{"compound": "Mn1 S6 Ti1 Zr2", "space_group": "R3", "system": "neutral missing Zr atom (site 1 of 2), supercell of 30 atoms", "method": "PBEsol+DMFT", "largest lasting moment of a d shell in the paramagnet [μB]": 4.138, "largest instantaneous moment of a d shell [μB]": 4.226}
{"compound": "As2 Cd2 Ra1", "space_group": "P-3m1", "method": "HSE06", "volume [Å³ per atom]": 28.8}
{"compound": "O4 Sn1 Sr2", "space_group": "P4_2/ncm", "system": "Ba substituting for Sr, 1 of 8 replaced", "method": "SevenNet-l3i5+D3(BJ) (machine-learned potential)", "substitution energy [eV]": 0.32}
{"compound": "C2 N3 Ti8", "space_group": "C2/m", "system": "neutral missing Ti atom (next to 1 C and 3 N), supercell of 26 atoms", "method": "vdW-DF2", "density of states within about 0.4 eV of the Fermi level [states/eV per atom]": 0.532}
{"compound": "Hg2 Se3 Zn1", "space_group": "P3m1", "system": "P substituting for Se (next to 4 Hg), 1 of 12 replaced", "method": "LDA", "calculated gap between filled and empty levels [eV]": 0.000}
{"compound": "MnP-type WP", "space_group": "Pnma", "system": "B substituting for P, 1 of 16 replaced", "method": "PBEsol", "substitution energy [eV]": 1.12}
{"compound": "C7 Ge1 Si8", "space_group": "Pmm2", "system": "neutral missing C atom (site 3 of 5), supercell of 32 atoms", "method": "HSE06", "density of states within about 0.4 eV of the Fermi level [states/eV per atom]": 0.074}
{"compound": "C3 Nb1 Ta1 V1", "space_group": "P3m1", "method": "PET-OMat-S (machine-learned potential)", "energy of formation [eV per atom]": -0.51}